the gas-phase reaction [InH2(NH2)]2 → 2 InH2(NH2); a collision-limit estimate on CCSD(T)//PBE0-D3(BJ) (remark: not checked against measurements); log10 of the upper limit to the high-pressure-limit rate constant (s⁻¹) at 200 °C -3.5; log10 of the upper limit to the high-pressure-limit rate constant (s⁻¹) at 300 °C 0.5; log10 of the upper limit to the high-pressure-limit rate constant (s⁻¹) at 400 °C 3.3
gaseous CoCl2(SMe2); ωB97M(2)//PBE0-D3(BJ); relative energy of the broken-symmetry doublet (quartet = 0) 47.9 kJ mol⁻¹
hydroxylated (101) surface of α-cristobalite SiO2, 4.9 OH nm⁻², all single silanols, reaction O-SiCl3* + H2O → O-SiCl2(OH)* + HCl (co-reactant's ligand exchange; following O-H* + SiCl4 → O-SiCl3* + HCl; the grafted Si is bonded to one O of the surface), 1.63 nm² supercell; transition-state theory on RPBE//r2SCAN+rVV10 (remark: r2SCAN+rVV10 missed its lab check on barriers; a higher saddle may lie on the way); common logarithm of the rate constant in s⁻¹ for the adsorbed reactant to cross the barrier at 300 °C 1.9; common logarithm of the rate constant in s⁻¹ for the adsorbed reactant to cross the barrier at 400 °C 3.2
Pca2₁ Hf0.5Zr0.5O2 with 6.25% Sc on cation sites, compensated by vacancies on 1.56% of O sites, at zero stress, one Hf15Zr15Sc2O63 SQS realization, spatially uniform switching, roles of polar and spacer layers exchanged; DFT-r2SCAN (remark: not checked against measurements; another path to the same state is lower); ferroelectric switching barrier 78.7 meV per formula unit
anatase TiO2 with 1 Te for Ti in 8 formula units, stress-free, space group Cm; HSE06 on r2SCAN+rVV10 geometries (remark: not checked against measurements); computed E_gap 2.03 eV
amorphous InGaZnO4 (a-InGaZnO4), O atom (bonded to 1 In, 1 Ga and 2 Zn at 1.95 to 2.10 Å), melt-quench model no. 1, without defects; HSE06 on r2SCAN geometries (remark: such values missed their lab check; a learned potential made the glass); ¹⁷O NMR quadrupolar coupling parameter C_Q -1.98 MHz
Cl on the Al site at the (101)[010] symmetric tilt grain boundary in θ-CuAl2, solute replacing Al at 0.3 Å from the GB plane, coverage of 1 atom per 0.92 nm²; DFT-r2SCAN (remark: not checked against measurements; a lower structure of the clean boundary exists; the solute relaxes over 1 Å off that site); energy of the segregated solute minus that of the solute on a substitutional site in bulk CuAl2 -0.52 eV
Si-N bond-breaking step for H-rich SiN_x:H or polysilazane (cluster model SiH(NH2)2-NHSiH3) reacting with HF in water, associative pathway, 3 additional explicit waters, etchant concentration 1 mol/L; r2SCAN-D4/SMD//B3LYP-D4 (remark: this method missed its lab check; in ωB97M-V/SMD it lies below a neighboring minimum, so is no barrier from that side); G(TS2) − G(separated reactants) for H transfer at 25 °C -21.9 kJ mol⁻¹; fourth transition-state free energy with respect to infinitely separated reactants (hydrogen transfer, 25 °C) -44.0 kJ mol⁻¹
a Si dangling bond (backed by three O) with added H near the interface of SiO2 on Si(001) (model 4), 3.3 Å into the amorphous SiO2 from interface 1; HISS (remark: one site in one model; a lower structure may be missing; the same calculation in HSE06 missed its lab check); binding energy of H relative to a free H atom (positive if bound), charge state 0 before and after binding 4.31 eV; hydrogen binding energy referenced to the free atom for a Fermi level at the silicon conduction band edge (positive when bound) 4.31 eV
dissociation of gas-phase GaBr3(CO) on electron capture into neutral Br and a loose fragment complex of overall formula GaBr2(CO)⁻; r2SCAN-D4//ωB97X-D3(BJ) (remark: not checked against measurements); thermodynamic energy threshold E_thr at 0 K 0.68 eV
F⁻ + SF2⁺ ion-pair channel of gas-phase SF3 under electron impact; CCSD(T)//ωB97X-D3(BJ) (remark: not checked against measurements); thermodynamic energy threshold E_thr at 0 K 9.03 eV
2×1-reconstructed Si(001) with rebonded SB steps and no spectator adsorbates, reaction CH3* + H* → CH4(g) (recombinative desorption) at the two atoms of the upper terrace's last dimer (Si-CH3 and Ge-H), 4.73 nm² supercell; RPBE//r2SCAN+rVV10 (remark: not checked against measurements; a structure isn't fully relaxed; its electronic state is in doubt; the steps were kept buckled, though a level form with spins is lower in some methods); energy change of reaction up to the adsorbed products 1.09 eV